| Crystal | Case | Functional | Remark | IR intensity per cell with the field normal to the surface [km/mol] |
|---|---|---|---|---|
| Si(110) with adsorbed H covering the rest of the surface | band of the wag of H bonded to two Si (one mode per cell) at the reacting site after the step Si2H5* → SiH* + SiH4(g) (at two bonded surface atoms (Si-Si2H5 and Si-H)), 1.3 nm² supercell | DFT-PBEsol | not checked against measurements; the product may have lower forms | 0.3 |
| a-SiO₂ surface at a coverage of 4.1 OH/nm² | band of the O-H stretch of OH bonded to Si (one mode per cell) at the reacting site before the step O-H* + O-MoCl4* → (O)2MoCl3* + HCl (earlier: MoCl5 binds at O-H and loses Cl as HCl), 1.5 nm² supercell | rev-vdW-DF2 | not checked against measurements; one small patch, and a learned potential made the glass | 55 |